DFT results

We ran hybrid DFT (HSE06) on a neutral In-on-La antisite in La2Zn3InAl4 (P-4m2) (30-atom cell) and found that its density of states within about 0.4 eV of the Fermi energy is 0.249 states/eV per atom. We ran r²SCAN+D3(BJ) on Zr substituting for Hf (site 3 of 3) in Hf3NbMo2N6 (R3) (1 in 12) and found that its density of states within about 0.4 eV of the Fermi energy is 0.265 states/eV per atom.